{"formula": "Si-I", "case": "Mg substitutional, charge -1, spin 1/2, about C3v symmetry, nucleus: Si with 4 Si at 2.35 to 2.36 Å, 5.77 Å from the atom with the most spin, mean of 3 alike", "xc": "r²SCAN on HSE06 geometries", "spin density integrated over the atom's Voronoi cell [electrons]": 0.015}